Computed values

interstitial H in amorphous In-Ga-Sn oxide (In:Ga:Sn = 4:1:1); DD-PBE0 (remark: a learned potential made the glass; the activation energy is too high, to judge by measurements on In-Ga-Zn oxides); sample-to-sample σ of the long-range E_m referenced to the deepest site, q = +1 0.13 eV
oxygen vacancy in amorphous In–Zn–O (In:Zn = 1:1); r2SCAN (remark: a learned potential made the glass; not checked against measurements); sample-to-sample σ of the long-range E_m referenced to the deepest site, q = +2 0.15 eV
H interstitial in 3:1:2 (In:Hf:Zn) amorphous In-Hf-Zn oxide; HSE06 (relaxed in HSE06) (remark: a learned potential made the glass; the activation energy is too high, to judge by measurements on In-Ga-Zn oxides); sample-to-sample σ of the long-range E_m referenced to the deepest site, q = +1 0.20 eV
interstitial hydrogen in amorphous InGaZnO4 quenched at 3 K/ps; r2SCAN (remark: a learned potential made the glass; the activation energy is too high, to judge by measurements); sample-to-sample σ of the long-range E_m referenced to the deepest site, q = +1 0.08 eV